DFT results

compound  case  method  calculated widest gap near the Fermi level [eV]  calculated gap between filled and empty levels [eV]  experiment
chalcopyrite ZnGeAs2  Ta-on-Ge substitution, substitution level 1/8  r2SCAN  0.307  0.105  undoped ZnGeAs2 (chalcopyrite, I-42d): band gap 1.15 eV (at Γ)